Simulation summary

Compound & Symmetry & Case & Functional & Remark & Result \\
\hline
Pb$_2$Cs$_2$Cl$_3$Br$_3$ & Cm & +0.8% isotropic strain within the (100) plane & DFT-LDA & - & hole mass (harmonic mean over directions) 0.214 m_e; energy relative to the unstrained cell 0.369 meV/atom; mean in-plane stress, positive in tension 0.237 GPa \\
Nb$_2$LiNaO$_6$ & R3 & uniaxially strained by -3% along [0001] & DFT (PBE) & - & hole mass (harmonic mean over directions) 2.931 m_e; energy relative to the unstrained cell 5.837 meV/atom; uniaxial stress, positive in tension -5.050 GPa \\
Zr$_5$SiN$_8$ & I-4 & - & DFT (PBE) & - & hole mass (harmonic mean over directions) 1.130 m_e \\
BiSbAs$_2$O$_{10}$ & P-1 & +2% isotropic strain within the (100) plane & WC & doubtful & hole mass (harmonic mean over directions) 3.038 m_e \\
Sc$_3$InO$_6$ & Cm & - & DFT (PBE) & - & hole mass (harmonic mean over directions) 3.196 m_e \\
AlScN$_2$ & P3m1 & - & DFT (PBE) & doubtful & hole mass (harmonic mean over directions) 6.957 m_e \\
vacancy-ordered double perovskite Cs2SnCl6 & Fm-3m & +0.8% uniaxial strain along [001] & DFT-LDA & doubtful & hole mass (harmonic mean over directions) 1.311 m_e \\
ZrHfSi$_2$O$_8$ & I-4m2 & (110) biaxial strain, ε$_∥$ = +1%, ε$_⊥$ = 0 & DFT (PBE) & - & hole mass (harmonic mean over directions) 2.463 m_e; mean in-plane stress, positive in tension 4.859 GPa \\